With r2SCAN+rVV10, we obtain for rhombohedral BS an energy above hull of 0.0 meV/atom, a cohesive energy of 5.18 eV/atom and a density of 2.59 g/cm³.